Simulation summary

PBEsol gives hafnium titanium rhodium silicide (Hf₃TiRh₄Si₄) [No. 9] a heat of formation of -1.09 eV/atom.
PBEsol predicts that rubidium copper silver phosphide (Rb₄CuAgP₂) [No. 12] (C2/m order with 33% unlike pairs) has a heat of formation of -0.29 eV/atom.